Crystal; Case; Functional; Remark; Result
HF-induced Si–H bond rupture in SiH2(OH)-H in aqueous media; 3 added explicit waters, c(etchant) = 1 mol/L, along the associative path; PBE0-D3(BJ)/SMD//B3LYP-D4; this method missed its lab check; "Gibbs energy barrier at 25 °C (largest rise from the reactants or any minimum reached first) 56.4 kJ/mol; log10 of the Eyring rate per bond in s⁻¹ (25 °C, 1 mol/L of etchant) 2.9"
the aqueous oxidation of the Si-Si bond of SiH2(SiH3)-SiH3 (a cluster model of silicon) by HO2⁻; 6 further explicit waters, etchant at 1 mol/L, multistep oxidation; LC-ωPBE-D3(BJ)/SMD//B3LYP-D4; this method missed its lab check; "Gibbs energy barrier at 25 °C (largest rise from the reactants or any minimum reached first) 87.1 kJ/mol; log10 of the Eyring rate per bond in s⁻¹ (25 °C, 1 mol/L of etchant) -2.5"
the aqueous cleavage of the Zn-O bond of Zn(OH)(H2O)2-OZn(OH)(H2O)2 (a cluster model of an oxide of In, Ga, Zn or Sn, such as IGZO or ITO) by HO2⁻ (keeping its O-O bond); 3 further explicit waters, etchant at 1 mol/L, a path on which the metal first binds the new group; ωB97M-V/SMD//B3LYP-D4; "this method missed its lab check; the metal has fewer neighbors than in many solids, so may react far more easily than its film; the metal may hold too few waters; ωB97M-V's barriers on metals are below measured ones; forms with a further bridge, which can be much lower, were left out"; "Gibbs energy barrier at 25 °C (largest rise from the reactants or any minimum reached first) 28.4 kJ/mol; log10 of the Eyring rate per bond in s⁻¹ (25 °C, 1 mol/L of etchant) 7.8"
Cd-S bond oxidation in an aqueous medium with H2O2 as the oxidizing agent (CdS represented by a Cd(OH)(H2O)2-SH cluster); 3 more waters included explicitly, 1 mol dm⁻³ etchant, oxidation proceeds stepwise; ωB97M-V/SMD//B3LYP-D4; "this method missed its lab check; probably too high, as this functional overestimates saddles with a long O-O bond; the metal has fewer neighbors than in many solids, so may react far more easily than its film; the metal may hold too few waters; ωB97M-V's barriers on metals are below measured ones"; "Gibbs energy barrier at 25 °C (largest rise from the reactants or any minimum reached first) 123.7 kJ/mol; log10 of the Eyring rate per bond in s⁻¹ (25 °C, 1 mol/L of etchant) -8.9"
wet-etch step in which aqueous F⁻ breaks the Si-Cl bond of Si(SiH3)3-Cl (a model cluster for silicon previously etched with a halogen); 1 extra explicit H2O, etchant concentration 1 mol/L, stepwise via adduct; LC-ωPBE-D3(BJ)/SMD//B3LYP-D4; "this method missed its lab check; rough, as its top isn't a saddle; with so few waters the barrier may be far off"; "Gibbs energy barrier at 25 °C (largest rise from the reactants or any minimum reached first) 27.9 kJ/mol; log10 of the Eyring rate per bond in s⁻¹ (25 °C, 1 mol/L of etchant) 7.9"
aqueous oxidation of the Ge-Ge bond of GeH3-GeH3 (a cluster model of germanium) by ClO⁻; concerted oxidation with 3 additional explicit waters, etchant concentration 1 mol L⁻¹; ωB97M-V/SMD//B3LYP-D4; "this method missed its lab check; only the oxidant's O transfer was searched, and its Cl transfer may be much faster; ωB97M-V's barriers for Ge and SiGe are far above those from measured etch rates"; "Gibbs energy barrier at 25 °C (largest rise from the reactants or any minimum reached first) 129.7 kJ/mol; log10 of the Eyring rate per bond in s⁻¹ (25 °C, 1 mol/L of etchant) -9.9; log10 of the second-order Eyring rate constant per bond in L mol⁻¹ s⁻¹ (25 °C, dilute limit) -9.9"
breaking of the Al-O bond by HCl(aq) in aluminum silicate modeled as the cluster Al(OH)2(H2O)-OSi(OH)3; via initial addition of the incoming ligand to the metal, 1 M etchant as a preformed complex, 3 added explicit waters; DLPNO-CCSD(T)/CBS//B3LYP-D4 plus ωB97M-V/SMD solvation; "this method missed its lab check; the metal has fewer neighbors than in many solids, so may react far more easily than its film; the metal may hold too few waters; ωB97M-V's barriers on metals are below measured ones; forms with a further bridge, which can be much lower, were left out"; "Gibbs energy barrier at 25 °C (largest rise from the reactants or any minimum reached first) 61.6 kJ/mol; log10 of the Eyring rate per bond in s⁻¹ (25 °C, 1 mol/L of preassociated etchant) 2.0"
aqueous cleavage of the Si-Si bond of SiF2-Si on an edge of a ten-atom cage cut from silicon and capped with H, as on a (100) face (a cluster model of silicon) by acid hydrolysis with H3O⁺; explicit solvation by 3 further H2O, 1 mol dm⁻³ etchant, associative mechanism as an alternative to the lowest route found; LC-ωPBE-D3(BJ)/SMD//B3LYP-D4; "this method missed its lab check; rough, as a constrained structure stands in for a saddle; probably too high, as the hydronium must stay beside the bond"; Gibbs energy barrier at 25 °C (largest rise from the reactants or any minimum reached first) 157.0 kJ/mol
aqueous acid hydrolysis with H3O⁺ of the Ti–O bond of Ti(OSiH3)2(OH)–OSiH3 (cluster model of Ti silicate); microsolvated by 3 additional H2O, c(etchant) = 1 mol/L, bond hydrolysis; PBE0-D3(BJ)/SMD//B3LYP-D4; "this method missed its lab check; the metal has fewer neighbors than in many solids, so may react far more easily than its film; the metal may hold too few waters; ωB97M-V's barriers on metals are below measured ones; forms with a further bridge, which can be much lower, were left out"; "Gibbs energy barrier at 25 °C (largest rise from the reactants or any minimum reached first) 58.1 kJ/mol; log10 of the Eyring rate per bond in s⁻¹ (25 °C, 1 mol/L of etchant) 2.6"
water attack on cluster-modeled SiO2 (Si(OH)2F-OSi(OH)3) with Si-O bond rupture in aqueous solution; extra explicit H2O: 4, medium: pure water, path: associative, not the lowest found; ωB97M-V/C-PCM//B3LYP-D4; this method missed its lab check; Gibbs energy barrier at 25 °C (largest rise from the reactants or any minimum reached first) 62.9 kJ/mol
cleavage of B-O in B(OH)F-OSi(OH)3 (cluster model for borosilicate glass) by HF alongside H3PO4, in water; +3 explicit H2O, [etchant] = 1 mol/L, preassociated, alternative path 2 (not the lowest), associative; ωB97M-V/SMD//B3LYP-D4; this method missed its lab check; Gibbs energy barrier at 25 °C (largest rise from the reactants or any minimum reached first) 49.4 kJ/mol
breaking of the Sn-O bond in a cluster model of SnO2, Sn(OH)3-OSn(OH)3, on reaction with F⁻ in the aqueous phase; microsolvated by 2 additional H2O, etchant at 1 M, associative route (new group binds the metal first), not the lowest identified; LC-ωPBE-D3(BJ)/SMD//B3LYP-D4; "this method missed its lab check; the metal has fewer neighbors than in many solids, so may react far more easily than its film; the metal may hold too few waters; ωB97M-V's barriers on metals are below measured ones; forms with a further bridge, which can be much lower, were left out"; Gibbs energy barrier at 25 °C (largest rise from the reactants or any minimum reached first) 43.5 kJ/mol
SiH(GeH3)2-H + ClO⁻ reaction (Si-H oxidation in water, cluster model of SiGe); 3 more waters included explicitly, 1 mol dm⁻³ etchant, oxidation proceeds stepwise; ωB97M-V/C-PCM//B3LYP-D4; "this method missed its lab check; only the oxidant's O transfer was searched, and its Cl transfer may be much faster"; "Gibbs energy barrier at 25 °C (largest rise from the reactants or any minimum reached first) 90.4 kJ/mol; log10 of the Eyring rate per bond in s⁻¹ (25 °C, 1 mol/L of etchant) -3.0"
Ge-Ge bond oxidation of GeH(OH)2-GeH3 (germanium cluster model) by H2O2 with HF in aqueous solution; +3 explicit H2O, [etchant] = 1 mol/L, preassociated, alternative to the lowest path, stepwise oxidation; PBE0-D3(BJ)/SMD//B3LYP-D4; "this method missed its lab check; ωB97M-V's barriers for Ge and SiGe are far above those from measured etch rates"; Gibbs energy barrier at 25 °C (largest rise from the reactants or any minimum reached first) 110.9 kJ/mol
the aqueous cleavage of the Si-Ge bond of SiH2(OH)-GeH3 (a cluster model of SiGe) by NH2O⁻; 3 further explicit waters, etchant at 1 mol/L, associative path; ωB97M-V/SMD//B3LYP-D4; "this method missed its lab check; ωB97M-V's barriers for Ge and SiGe are far above those from measured etch rates"; "Gibbs energy barrier at 25 °C (largest rise from the reactants or any minimum reached first) 30.6 kJ/mol; log10 of the Eyring rate per bond in s⁻¹ (25 °C, 1 mol/L of etchant) 7.4"
the aqueous cleavage of the Zr-O bond of Zr(OH)3-OZr(OH)3 (a cluster model of ZrO2) by H3PO4; 2 further explicit waters, etchant at 1 mol/L, a path on which the metal first binds the new group; r2SCAN-D4/SMD//B3LYP-D4; "this method missed its lab check; another path, with a much lower barrier, may be taken instead; the metal has fewer neighbors than in many solids, so may react far more easily than its film; the metal may hold too few waters; ωB97M-V's barriers on metals are below measured ones; forms with a further bridge, which can be much lower, were left out"; "Gibbs energy barrier at 25 °C (largest rise from the reactants or any minimum reached first) 43.7 kJ/mol; log10 of the Eyring rate per bond in s⁻¹ (25 °C, 1 mol/L of etchant) 5.1"
the aqueous cleavage of the Si-O bond of Si(OH)3-OAs(OH)2 (a cluster model of arsenic-doped oxide) by water (helped by NH3); 3 further explicit waters, etchant at 1 mol/L, an alternative to the lowest path found, associative path; ωB97M-V/C-PCM//B3LYP-D4; this method missed its lab check; Gibbs energy barrier at 25 °C (largest rise from the reactants or any minimum reached first) 59.4 kJ/mol
aqueous reaction Hf(OH)3-NHHf(OH)3 + F⁻ (Hf–N cleavage, cluster model of an oxidized Hf nitride surface); 3 additional explicit water molecules, 1 M etchant, pathway in which the metal first binds the incoming group; r2SCAN-D4/SMD//B3LYP-D4; "this method missed its lab check; the metal has fewer neighbors than in many solids, so may react far more easily than its film; the metal may hold too few waters; ωB97M-V's barriers on metals are below measured ones; forms with a further bridge, which can be much lower, were left out"; "Gibbs energy barrier at 25 °C (largest rise from the reactants or any minimum reached first) 58.0 kJ/mol; log10 of the Eyring rate per bond in s⁻¹ (25 °C, 1 mol/L of etchant) 2.6"
the aqueous cleavage of the Si-Si bond of SiF3-SiH2SiH3 (a cluster model of silicon) by F⁻; 3 further explicit waters, etchant at 1 mol/L, an alternative to the lowest path found, associative path; LC-ωPBE-D3(BJ)/SMD//B3LYP-D4; "this method missed its lab check; rough, as a constrained structure stands in for a saddle"; Gibbs energy barrier at 25 °C (largest rise from the reactants or any minimum reached first) 91.7 kJ/mol
Ge-Si bond oxidation in an aqueous medium with H2SO5 as the oxidizing agent (SiGe represented by a Ge(OH)3-SiH3 cluster); microsolvated by 3 additional waters, 1 M etchant with its components preassociated, oxidation via a stepwise route; PBE0-D3(BJ)/SMD//B3LYP-D4; "this method missed its lab check; ωB97M-V's barriers for Ge and SiGe are far above those from measured etch rates"; "Gibbs energy barrier at 25 °C (largest rise from the reactants or any minimum reached first) 66.1 kJ/mol; log10 of the Eyring rate per bond in s⁻¹ (25 °C, 1 mol/L of preassociated etchant) 1.2"
Sc-N bond breaking by HF(aq) plus H3O⁺(aq) in ScN modeled as a Sc(OH)2(H2O)-NHSc(OH)2(H2O) cluster; via initial addition of the incoming ligand to the metal, 1 M etchant as a preformed complex, 3 added explicit waters; LC-ωPBE-D3(BJ)/SMD//B3LYP-D4; "this method missed its lab check; the metal has fewer neighbors than in many solids, so may react far more easily than its film; the metal may hold too few waters; ωB97M-V's barriers on metals are below measured ones; forms with a further bridge, which can be much lower, were left out"; "Gibbs energy barrier at 25 °C (largest rise from the reactants or any minimum reached first) 48.6 kJ/mol; log10 of the Eyring rate per bond in s⁻¹ (25 °C, 1 mol/L of preassociated etchant) 4.3"
the aqueous cleavage of the Ga-O bond of GaCl2(H2O)-OGa(OH)2(H2O) (a cluster model of Ga2O3) by OH⁻; 3 further explicit waters, etchant at 1 mol/L, hydrolysis; PBE0-D3(BJ)/SMD//B3LYP-D4; "this method missed its lab check; the metal has fewer neighbors than in many solids, so may react far more easily than its film; the metal may hold too few waters; ωB97M-V's barriers on metals are below measured ones; forms with a further bridge, which can be much lower, were left out"; "Gibbs energy barrier at 25 °C (largest rise from the reactants or any minimum reached first) 32.2 kJ/mol; log10 of the Eyring rate per bond in s⁻¹ (25 °C, 1 mol/L of etchant) 7.2"
HF2⁻ attack on Si(SiH3)3-H (a cluster representing silicon) with Si–H cleavage in water; no explicit water beyond the model, etchant concentration 1 mol·L⁻¹, associative mechanism; LC-ωPBE-D3(BJ)/SMD//B3LYP-D4; "this method missed its lab check; with so few waters the barrier may be far off"; "Gibbs energy barrier at 25 °C (largest rise from the reactants or any minimum reached first) 90.9 kJ/mol; log10 of the Eyring rate per bond in s⁻¹ (25 °C, 1 mol/L of etchant) -3.1"
aqueous oxidation of the Si-Si bond of SiH(OSiH3)(SiH3)-SiH3 (a cluster model of silicon's native oxide) by ClO⁻; alternative path (not the lowest found) via multi-step oxidation, 3 extra explicit waters, 1 M etchant; r2SCAN-D4/SMD//B3LYP-D4; "this method missed its lab check; only the oxidant's O transfer was searched, and its Cl transfer may be much faster"; Gibbs energy barrier at 25 °C (largest rise from the reactants or any minimum reached first) 37.6 kJ/mol